We ran HSE06 ΔSCF on r²SCAN+rVV10 geometries on a C atom (bonded to H and 2 C; one of 5 alike) of intact adsorbed aniline on amine-functionalized monoclinic HfO2(001) bearing 3.8 bridging NH2 and 3.8 bridging OH groups per square nanometer (adsorbed at a surface density of 0.95 × 10¹⁴ per cm²) (remark: its lab check passed, but had no case like this; the surface is metastable, as it has a lower form) and found that its C 1s BE (vs. E_vac of the adsorbate-free surface, one-point calibration to experiment) is 289.53 eV.
When a C atom (in a molecule with no bond to the surface; bonded to 3 H and Hf) of intact adsorbed Hf(MeCp)2Me(OMe) on (101)-oriented α-cristobalite SiO2 with a single-silanol surface concentration of 4.9 × 10¹⁴ cm⁻² (adsorbed at a surface density of 0.61 × 10¹⁴ per cm²) is calculated with r²SCAN ΔSCF on r²SCAN+rVV10 geometries (remark: its lab check passed, but had no case like this), the C 1s BE (vs. E_vac of the adsorbate-free surface, one-point calibration to experiment) is 288.49 eV.
When a C atom (in C6H18N3Zr; bonded to 3 H and N; one of 6 alike) of the adsorbed product of the step O-H* + Zr(NMe2)4 → O-Zr(NMe2)3* + HNMe2 on hydroxylated monoclinic ZrO2(-111) surface (4.5 bridging OH/nm²) (adsorbed at a surface density of 0.75 × 10¹⁴ per cm²) is calculated with r²SCAN ΔSCF on r²SCAN+rVV10 geometries (remark: its lab check passed, but had no case like this; the product may have lower forms), the C 1s BE (vs. E_vac of the adsorbate-free surface, one-point calibration to experiment) is 290.10 eV.
We ran PBEsol ΔSCF on r²SCAN+rVV10 geometries on a C atom (bonded to 3 H and C; the higher in binding energy of 2 such; one of 2 alike) of gaseous N,N'-diisopropylformamidine (HiPr-fmd) (free molecule) and found that its binding energy Eb of the carbon 1s level with respect to the vacuum level on a scale anchored to one measured peak is 290.26 eV and its C 1s CLS relative to C coordinated to 4 H in an isolated CH4 molecule is -0.58 eV.
When a C atom (bonded to 3 H and Pt, and to Ru of the surface; one of 2 alike) of intact adsorbed Pt(MeCp)Me3 on bare Ru(0001) surface (adsorbed at a surface density of 0.99 × 10¹⁴ per cm²) is calculated with r²SCAN ΔSCF on r²SCAN+rVV10 geometries (remark: its lab check passed, but had no case like this; partly dissociated, with a bond stretched by over 18%; at best metastable, as a reacted form is lower), the C 1s core-level binding energy relative to EF (calibrated against one experimental peak) is 283.72 eV.
We ran r²SCAN ΔSCF on r²SCAN+rVV10 geometries on a C atom (bonded to H and 2 C) of intact adsorbed hexafluoroacetylacetone (enol) on am-InGaZnO4 with a surface OH concentration of 6.9 per nm² (adsorbed at a surface density of 0.86 × 10¹⁴ per cm²) (remark: its lab check passed, but had no case like this; one small patch, and a learned potential made the glass; the surface is metastable, as it has a lower form; at best metastable, as a reacted form is lower; a bond of the surface opens) and found that its C 1s BE (vs. E_vac of the adsorbate-free surface, one-point calibration to experiment) is 289.54 eV.
When a C atom (bonded to 3 H and Al) of intact adsorbed AlMe2Cl on bare C54-TiSi2(001) (coverage 0.64 per nm²) is calculated with RPBE ΔSCF on r²SCAN+rVV10 geometries (remark: its lab check passed, but had no case like this; the thin slab distorts; the surface is metastable, as it has a lower form; at best metastable, as a reacted form is lower), the C 1s core-level binding energy relative to EF (calibrated against one experimental peak) is 283.82 eV.
When a C atom (bonded to N and 3 C) of gaseous tert-butylamine (tBuNH2) (isolated molecule) is calculated with r²SCAN ΔSCF on r²SCAN+rVV10 geometries, the binding energy Eb of the carbon 1s level with respect to the vacuum level on a scale anchored to one measured peak is 291.48 eV, the C 1s CLS relative to C coordinated to 4 H in an isolated CH4 molecule is 0.64 eV, the C 1s XPS shift due to initial-state effects, relative to C with 4 bonded H neighbors in CH4 vapor is 1.59 eV and the final-state relaxation contribution to the C 1s chemical shift from carbon bonded to 4 hydrogen atoms in the free CH4 molecule is -0.95 eV.
When a C atom (bonded to N and 3 C) of intact adsorbed tBuNH2 on clean NiAl(110) slab (adsorbed at a surface density of 1.08 × 10¹⁴ per cm²) is calculated with r²SCAN ΔSCF on r²SCAN+rVV10 geometries (remark: its lab check passed, but had no case like this; the hole is probably overscreened in this small cell), the C 1s core-level binding energy relative to EF (calibrated against one experimental peak) is 286.72 eV.
When a C atom (bonded to 3 H and C) of intact adsorbed EtSH on hydroxylated anatase TiO2(001) at a terminal OH coverage of 4.7 nm⁻² (adsorbed at a surface density of 0.78 × 10¹⁴ per cm²) is calculated with HSE06 ΔSCF on r²SCAN+rVV10 geometries (remark: its lab check passed, but had no case like this; the real surface's full reconstruction is left out), the C 1s BE (vs. E_vac of the adsorbate-free surface, one-point calibration to experiment) is 290.37 eV.
We ran PBEsol ΔSCF on r²SCAN+rVV10 geometries on a C atom (bonded to H, O and 2 C) of intact adsorbed iPrOH on bare α-Al2O3(0001) (coverage 0.73 per nm²) and found that its C 1s BE (vs. E_vac of the adsorbate-free surface, one-point calibration to experiment) is 292.75 eV.
We ran r²SCAN ΔSCF on r²SCAN+rVV10 geometries on a C atom (in C6H6N; bonded to H and 2 C, and to Co of the surface; one of 2 alike) of the adsorbed product of the step aniline → NHPh* + H* (aniline dissociates at a bond to H) on bare Co(0001) surface (adsorbed at a surface density of 1.19 × 10¹⁴ per cm²) (remark: its lab check passed, but had no case like this; the product may have lower forms) and found that its C 1s core-level binding energy relative to EF (calibrated against one experimental peak) is 284.30 eV.
We ran PBEsol ΔSCF on r²SCAN+rVV10 geometries on a C atom (bonded to 3 H and C; one of 2 alike) of gaseous bis(1-dimethylamino-2-propoxo)nickel (Ni(dmap)2) (free molecule) (remark: its lab check passed, but lacked some of these elements) and found that its binding energy Eb of the carbon 1s level with respect to the vacuum level on a scale anchored to one measured peak is 289.92 eV and its C 1s CLS relative to C coordinated to 4 H in an isolated CH4 molecule is -0.92 eV.
When a C atom (bonded to H and 2 C; one of 5 alike) of intact adsorbed aniline on clean Ge(100)-p(2×2) with buckled dimers (adsorbed at a surface density of 0.78 × 10¹⁴ per cm²) is calculated with r²SCAN ΔSCF on r²SCAN+rVV10 geometries (remark: less sure, as electrons probably drifted into a level that the hole pulls down), the C 1s BE (vs. E_vac of the adsorbate-free surface, one-point calibration to experiment) is 289.95 eV.
We ran r²SCAN ΔSCF on r²SCAN+rVV10 geometries on a C atom (bonded to 3 H and C) of intact adsorbed butanal on amorphous Si3N4 with 4.3 NH2 and 4.3 NH per nm² (coverage 0.86 per nm²) (remark: its lab check passed, but had no case like this; one small patch, and a learned potential made the glass; the surface is metastable, as it has a lower form; at best metastable, as a reacted form is lower) and found that its C 1s BE (vs. E_vac of the adsorbate-free surface, one-point calibration to experiment) is 289.69 eV.
When a C atom (bonded to 3 H and C) of intact adsorbed BuNH2 on bare Cu(111) surface (adsorbed at a surface density of 1.14 × 10¹⁴ per cm²) is calculated with r²SCAN ΔSCF on r²SCAN+rVV10 geometries (remark: its lab check passed, but had no case like this; the hole is probably overscreened in this small cell), the C 1s core-level binding energy relative to EF (calibrated against one experimental peak) is 284.93 eV.